crystal	symmetry	case	method	remark	ionization energy [eV]	experiment
MgTe2Zn(010) slab	Pna2_1	film thickness 4.4 Å	GGA-PBEsol	-	5.9	-
MgPb2Se3(10-10) slab	P-3m1	film thickness 3.6 Å	HSE12	-	5.2	-
Mo2S3Se	Pmc2_1	two-dimensional structure, 3 monolayers	r2SCAN+D3(BJ)-ATM	doubtful	5.9	-
AgGaMg2Se4(100) slab	I-42m	film thickness 8.9 Å	GGA-PBEsol	-	5.9	-
AsO2	-	P_O (site 1 of 3) in a sheet, site fraction 1/16	optPBE-vdW	doubtful	7.5	-
In4PAs3	Pmn21	(100) surface, 4.3 Å film	PBEsol+D3	-	5.2	-
GeSi2Sn(100) slab	Ama2	slab thickness 10.0 Å, H-passivated	r2SCAN meta-GGA	-	4.6	-
CdSn4Te5(100) slab	I4	film thickness 9.8 Å	mTASK	-	3.9	-
MgPb2SSe2	P3m1	(11-20) surface, 10.2 Å film	sX-LDA	-	5.2	-
S3TeW2	-	two-dimensional structure	rMGGAC	doubtful	6.0	-
Cd2Te3Zn(010) slab	Cc	film thickness 13.5 Å	vdW-DF2	-	5.5	-
AgF2Rb(10-10) slab	R-3m	film thickness 7.1 Å	GGA-PBEsol	-	5.1	-
N2NaTa(110) slab	I-42d	film thickness 7.5 Å	GGA-PBEsol	-	3.9	-
NbO4Sc(110) slab	C2/c	film thickness 9.0 Å	HSE06 hybrid DFT	-	6.9	-
CaLa2O6Zr(010) slab	P2_1/c	film thickness 6.0 Å	GGA-PBEsol	-	5.1	-
vacancy-ordered double perovskite Br6Cs2Te(111) slab	-	film thickness 12.6 Å	HSE06 hybrid DFT	-	6.4	-
η-O3U(100) slab	-	film thickness 5.2 Å	r2SCAN meta-GGA	-	8.0	-
AlNbO4(010) slab	C2/c	film thickness 15.1 Å	SOGGA	-	6.9	-
PbSn2Te3	Immm	(100) surface, 4.5 Å film	HSE06 hybrid DFT	-	4.8	-
Be2P2Ra(100) slab	I4/mmm	film thickness 7.5 Å	HSE06 hybrid DFT	-	4.4	-
AuCl4K(001) slab	P2_1/c	film thickness 12.0 Å	r2SCAN meta-GGA	-	6.8	-
CdHg2S3(100) slab	Cmc2_1	film thickness 12.4 Å	HISS+SOC	-	6.1	-
HgNaSe(010) slab	C2/m	film thickness 10.7 Å	DFT-LDA	-	5.1	-
Cl2Cs2F4Pt(100) slab	I4/mmm	film thickness 13.9 Å	DFT-LDA	-	6.7	-
Ga2Ge2O7(010) slab	C2/m	film thickness 4.3 Å	r2SCAN meta-GGA	-	6.9	-
Mg2Pb3S3Se2	R3m	(11-20) surface, 4.0 Å film	HISS+SOC	-	6.1	-
AlHPRb(11-20) slab	P6_3mc	film thickness 7.9 Å	HSE03	-	3.9	-
FeINaO6(11-20) slab	P312	film thickness 5.0 Å	PBEsol+U	-	6.7	-
TeZn(010) slab	Pmmn	film thickness 6.6 Å	BEEF-vdW	-	5.5	TeZn (phase not stated): ionisation energy 5.76 eV (photothreshold)
Li2Nb2SSe3(11-20) slab	P3m1	film thickness 6.9 Å	r2SCAN meta-GGA	-	4.2	-
Ca2MgN4W(110) slab	Pmn2_1	film thickness 9.5 Å	HISS	-	4.5	-
Pb3SSeTe(010) slab	P2_1/m	film thickness 8.7 Å	r2SCAN+rVV10	-	5.0	-